4H-silicon carbide, (F(C)–C(Si)) defect complex, 4H polytype, charge +3, Cs symmetry, atom: the defect's C, with 3 C as neighbours by r²SCAN → ω_E (stiffest axis, all other atoms clamped) 844 cm^-1, Einstein wavenumber along the intermediate principal axis (all other atoms fixed) 833 cm^-1, Einstein wavenumber along the softest principal axis (all other atoms fixed) 710 cm^-1
diamond cubic Si (Fd-3m), Al on Si's site next to interstitial O, charge +1, C2v symmetry, atom: the defect's Al, with 1 O and 4 Si as neighbours by r²SCAN → ω_E (stiffest axis, all other atoms clamped) 439 cm^-1, Einstein wavenumber along the intermediate principal axis (all other atoms fixed) 421 cm^-1, Einstein wavenumber along the softest principal axis (all other atoms fixed) 115 cm^-1
monoclinic IGZO (P2/m), (V(Zn)–Si(Ga)) defect complex, Ga and Zn ordered in rows, charge -1, C1 symmetry, atom: the defect's Si, with 4 O as neighbours by r²SCAN → ω_E (stiffest axis, all other atoms clamped) 683 cm^-1, Einstein wavenumber along the intermediate principal axis (all other atoms fixed) 628 cm^-1, Einstein wavenumber along the softest principal axis (all other atoms fixed) 543 cm^-1
monoclinic ZrO2 (P21/c), interstitial H next to interstitial H, charge 0, C1 symmetry, atom: the other of the defect's two H, with 1 H and 2 Zr as neighbours by r²SCAN → ω_E (stiffest axis, all other atoms clamped) 3049 cm^-1, Einstein wavenumber along the intermediate principal axis (all other atoms fixed) 1201 cm^-1, Einstein wavenumber along the softest principal axis (all other atoms fixed) 617 cm^-1